{"formula": "NiO", "sg": "Fm-3m, No. 225", "measured": "electronic permittivity = 5.7 (298 K)", "xc": "HSE06, on the structure from r2SCAN+U", "high-frequency dielectric constant (HSE06)": 5.11}
{"formula": "Ni2CaGe2", "sg": "I4/mmm, No. 139", "xc": "r2SCAN+rVV10", "ρ_calc [g cm⁻³]": 6.22, "energy relative to the most stable decomposition products [meV per atom]": -43, "E_coh per atom [eV/atom]": 4.60, "Fermi-level density of states [per eV per atom]": 0.59}